* V₄W₅ (C2/m), (001) slab, thickness t = 13.0 Å: r²SCAN vacuum work function 3.50 eV
* NbRh₃ (Pm3̄m), (111) slab, thickness t = 4.4 Å: HSE12+SOC vacuum work function 4.79 eV
* InGaNAs (Cm), C substituting for N (next to 1 Ga and 3 In), 1 in 8: PET-OMAD-S (machine-learned potential) ΔE_sub 1.98 eV
* SrO₆Cl₂ (Fdd2): r²SCAN a-axis length 11.50 Å, lattice parameter b 12.60 Å, c lattice constant 7.453 Å
* Ti6VMoC6N2 (Pm): LDA (remark: doubtful: it includes the strain energy of another functional's geometry) ΔH_mix relative to Ti₃MoC₃N (R3m) and Ti₃VC₃N (R3m) -0.921 meV per atom
* Sr2Al2O5 (Ima2): rigid-ion Morse (force field) G_VRH 37.46 GPa, isotropic Young's modulus in the Voigt–Reuss–Hill (VRH) scheme 102.7 GPa, maximum zone-centre vibrational frequency of the computational cell 841.4 cm⁻¹, Poisson's ratio (Voigt–Reuss–Hill average) 0.371, polycrystalline P-wave velocity 6.338 km s⁻¹, transverse elastic wave velocity in the polycrystal 2.869 km s⁻¹
* InBiO₂ (R3̄m), Pb_In center, 1 out of 7: PBEsol (remark: doubtful) ΔE_sub 1.61 eV
* SrSnSeS (Cm): HSE06 average bond length from S to its 6 closest atoms 3.039 Å, average bond length from Se to its 6 closest atoms 3.079 Å
* Ti₃WRu₂ (P4/mmm), (110) slab, thickness t = 8.7 Å: MS0 (remark: doubtful: it includes the strain energy of another functional's geometry) surface energy per unit area 2.94 J/m2
* TaPt₅ (C2/m), (100) slab, thickness t = 12.6 Å: mBEEF N(E) within ~0.2 eV of EF 0.849 states/eV per atom
* Co₆Ga₅Ge (Cmmm): LDA (remark: doubtful: the smearing may have much effect on the result) highest spin moment of any atom 0.002 Bohr magnetons
* IrZnIn₂ (P6₃/mmc), (112̄0) slab, thickness t = 11.1 Å: r²SCAN vacuum work function 4.45 eV